We ran r2SCAN+rVV10 on rescaled rev-vdW-DF2 geometries on one Mg atom filling a single Al vacancy 4.2 Å beneath the Al/Ni-terminated (110) facet of NiAl (remark: the same calculation in rev-vdW-DF2 missed its lab check on pure metals) and found that its E_f(Mg_Al) with respect to solid Mg and Al is 1.05 eV.
When Ru(CH2CHCCH2)(PhEt) adsorbed on Ru(10-15) (PhEt: ethylbenzene) is calculated with optB88-vdW//rev-vdW-DF2 (remark: the same calculation in rev-vdW-DF2 missed its lab check; some starts fell apart, so it may be short-lived), the E_f [reference phases: Ru(s), CH₄(g), H₂(g)] is 7.93 eV.
We ran rev-vdW-DF2 on an ε-TaN(101̄1) slab with a layer of F adatoms on its N-terminated surface (1.12 nm² cell) (remark: the surface itself rearranges; at best metastable in rev-vdW-DF2; lies above a mixture of thinner and denser layers in rev-vdW-DF2) and found that its φ (coverage 16.1 nm⁻²) is 6.48 eV and its average QTAIM (Bader) charge per adsorbate at 16.1 nm⁻² is -0.66 e.
When CH3NH2 adsorbed on Si-terminated tetragonal MoSi2(112) is calculated with RPBE//rev-vdW-DF2 (remark: the same calculation in rev-vdW-DF2 missed its lab check), the adsorption energy, with more negative values meaning stronger binding is -0.73 eV and the formation energy w.r.t. CH₄(g) + NH₃(g) + H₂(g) is 0.43 eV.
We ran PBE0-D3(BJ)//ωB97X-D3(BJ) on the dipolar dissociation (DD) channel e⁻ + TeBr₃ → Br⁻ + [TeBr₂]⁺ + e⁻ (gas phase) (remark: not checked against measurements) and found that its Eth (thermochemical, 0 K) is 6.49 eV.
When Co (P63/mmc) is calculated with PBEsol (remark: not checked against measurements), the bulk ballistic conductance per unit area along [0001] at room temperature is 1.39 ×10¹⁵ S/m².
When the etch step *MoO2 + *Cl → MoO2Cl(g) (the Mo is an adatom, and takes Cl from the terrace) on Mo(110) + 3.6 Cl nm⁻² (terrace) (1.12 nm² cell) is calculated with rev-vdW-DF2//r2SCAN+rVV10 (remark: not checked against measurements; the open-shell product is less sure), the energy change of reaction through to fully separated products is 5.71 eV, the energy change on desorption of the gaseous product is 5.31 eV and the product desorption energy from the most stable adsorption geometry found is 5.55 eV.
When SiF(CH₃)₃* on Pt(111) is calculated with detailed balance with unit sticking on r2SCAN+rVV10//rev-vdW-DF2 (remark: the same calculation in rev-vdW-DF2 missed its lab check on binding energies), the log₁₀ of the desorption rate coefficient in s⁻¹ at 200 °C is 9.1, the log₁₀ of the desorption rate coefficient in s⁻¹ at 300 °C is 10.2 and the log₁₀ of the desorption rate coefficient in s⁻¹ at 400 °C is 10.8.
We ran r2SCAN+rVV10 on one CH4 molecule in non-crystalline SiBCN with 8 atom % H (represented by Si₂₈B₂₄N₅₄C₈H₁₀) (at one cell's bottleneck, in a ring of 3 Si, 4 B, 1 C and 6 N atoms, centred 1.37 Å from the nearest atom of the undisturbed glass, closest contact H to H 1.90 Å) (remark: the glass is a bond-switching model; for the intact gas, which may also react with the glass) and found that its jump length across the barrier is 4.9 Å, its largest net host-atom displacement for the hop across the barrier is 1.3 Å, its migration energy Em for that individual jump from its shallower side, computed with coarser settings is 0.14 eV and its saddle-point energy of that single hop relative to its lower-energy endpoint (lower-precision settings) is 3.26 eV.
We ran harmonic transition-state theory on RPBE//rev-vdW-DF2 on the reaction CH3C(CH2)CH2* → tmm* + H* on Ru/Si-terminated CsCl-type RuSi(110) (tmm: trimethylenemethane) and found that its log10 kf(200 °C) in s⁻¹ is 0.7, its log10 kf(300 °C) in s⁻¹ is 2.8, its log10 kf(400 °C) in s⁻¹ is 4.2 and its log10 kb (s⁻¹ per site, unit coverages) at 300 °C is 7.1.
We ran rev-vdW-DF2 on splitting of chemisorbed SiCl₂OH into adsorbed SiClOH and a chlorine adatom on Si-terminated Mo₃Si(110) (remark: not checked against measurements) and found that its ΔrE for separately adsorbed species is 0.15 eV.
We ran ωB97X-D3(BJ) on gaseous CHFCl2 (name: dichlorofluoromethane) and found that its F–C–H valence angle is 109 degrees.
When gaseous ReOCl2 (name: dichlorooxorhenium) is calculated with ωB97X-D3(BJ), the net Hirshfeld charge on the Re atom is 0.42 e, the net Hirshfeld charge on the O atom is -0.21 e, the Hirshfeld charge on each Cl atom is -0.11 e, the unpaired spin population on rhenium from Hirshfeld analysis is 0.85, the unpaired spin population on oxygen from Hirshfeld analysis is -0.04 and the Hirshfeld atomic spin population of each Cl is 0.09.
We ran rev-vdW-DF2 on the reaction AlBr* + H* → Al* + HBr* on Al-terminated γ-TiAl(110) (remark: this method puts whole depositions too far uphill) and found that its ΔrE for separately adsorbed species is 2.50 eV.
When the Cl_O–Hᵢ complex in monoclinic ZrO₂ (charge +2, at a 3-fold site of O, C1 symmetry, local vibrational mode: the highest of 2, mainly a stretch of O-H) is calculated with HSE06 at r2SCAN's lattice, the harmonic frequency is 3620 1/cm.
We ran r2SCAN+rVV10 on the reaction P=O + HF → P(F)-OH of one molecule with one P=O bond in PSG with a cation fraction P/(P + Si) of 1/9 (model Si₃₂P₄O₇₄) (at one 1.46 Å bond picked as typical, with the attacked P bonded to 4 O, and the double bond's O to 1 P) (remark: not checked against measurements; the glass is a bond-switching model) and found that its insertion energy of the intact molecule from the gas phase to a site beside the bond in the empty glass is -0.64 eV.
When a surface Si atom (bonded to 3 Si, and to C of the adsorbate; 0.2 Å below the adsorbate-free surface's top heavy atom) beside reacted AlMe2Cl (split into CH3AlCl (on Si) and CH3 (on Si)) on pristine p(2×2)-reconstructed Si(100) with buckled dimers (coverage 0.85 per nm²) is calculated with HSE06 ΔSCF on r2SCAN+rVV10 geometries (remark: its lab check passed, but had no case like this; other products may be lower), the Si 2p3/2 core-electron binding energy (CEBE) from the adsorbate-free substrate's vacuum level on a scale anchored to one measured line is 104.50 eV and the Si 2p3/2 chemical shift referenced to the substrate's own Si 2p3/2 line is 0.20 eV.
When TaOsTe₄ (Pmn2₁) (axes a < b < c) is calculated with r2SCAN (remark: without dispersion, so weakly bound layers or chains may lie too far apart), the lattice constant a is 3.777 Å, the unit-cell parameter b is 12.452 Å and the cell parameter along the c axis is 14.016 Å.
We ran rev-vdW-DF2 on Ta substituting for one Al atom at a depth of 4.0 Å in Al-terminated Al₃Ti(110) and found that its height h of Ta above the top atoms of the bare surface is -3.94 Å, its deviation of the tantalum atom from the regular lattice position is 0.03 Å, its d_min(Ta–Ti) is 2.76 Å, its d_min(Ta–Al) is 2.85 Å, its Bader net atomic charge Q(Ta) is -0.55 e and its maximum relaxation distance of any host atom is 0.12 Å.
We ran r2SCAN+rVV10 on (cyclopentadienyl)tris(dimethylamido)hafnium adsorbed on a full inhibitor layer of pivalic acid (bound by tBuCOOH + OH* → C5H9O2* + H2O; 2.8 per nm²) on amorphous SiO2 with 4.1 OH per nm² (1.45 nm² cell) (remark: not checked against measurements; one patch of a glass that a learned potential made; the slab has a lower form) and found that its ΔE_ads for the molecularly adsorbed state (negative = stable) is -0.89 eV.
We ran PBEsol on TiO₂ in the rutile structure ((110) film clamped to the lattice of RuO2, space group Cmm2) (remark: not checked against measurements) and found that its strain energy with respect to the stress-free structure is 80.8 meV per formula unit, its average biaxial stress (+ tensile, − compressive) is 2.8 GPa, its film in-plane strain set through the basal cell parameter (positive in tension) is -2.77 % and its imposed in-plane lattice strain via the c-axis length (+ = tensile) is 5.25 %.
When a Ga atom (with a share of the trapped electrons; neighbours O at 1.96, 1.96 and 1.96 Å; nearest metal In at 2.67 Å; 1.53 Å from the defect) at an O vacancy holding one H (charge -1; as H on metal; the missing O was bonded to 1 In and 2 Ga; nearest metals Ga at 1.5 Å, In at 1.6 Å, Ga at 2.3 Å, Ga at 3.3 Å and Zn at 3.6 Å) in amorphous In-Ga-Zn oxide (In:Ga:Zn = 1:4:1) is calculated with r2SCAN (remark: a learned potential made the glass; metals trap two of the electrons, and in HSE06 such forms are almost never as stable as charge +1), the Δns in the atomic sphere relative to the same atom without the defect is 0.12.
When Ge substituting for In near the a-HfO₂/a-In₂O₃ interface (3.1 Å into the amorphous In2O3 from interface 1) is calculated with r2SCAN (remark: one site in one model; the glass itself may hold the carrier; includes a wider rearrangement of the stack; the same calculation in HSE06 missed its lab check), the (+3/+1) charge transition level above the VBM of amorphous In₂O₃ is 0.62 eV.
When TaB (Cmcm) ((010) top surface, current along [001], single crystal with fully diffuse surfaces) is calculated with r2SCAN + a Boltzmann size-effect model (remark: not checked against measurements; its bulk resistivity comes from a calculation that missed its lab check), the line resistivity at 295 K (5 nm CD, aspect ratio 1) is 33.7 μΩ·cm, the line resistivity at 295 K (10 nm CD, aspect ratio 1) is 20.9 μΩ·cm and the line resistivity at 295 K (20 nm CD, aspect ratio 1) is 14.3 μΩ·cm.